{"compound": "ZrRuFePb", "space_group": "F-43m", "system": "in the unit cell of ZrRuFeSn", "method": "HLE17", "density of states within about 0.2 eV of the Fermi energy [states/eV per atom]": 1.027, "avg. Fermi velocity vF [10⁵ m/s]": 2.518, "spin polarization near EF [%]": -33.13, "largest atomic spin magnetic moment [Bohr magnetons]": 1.950}
{"compound": "Y2Ga2Se", "space_group": "R-3m", "method": "PBEsol", "remark": "without LO-TO splitting", "top zone-centre optical mode [1/cm]": 271}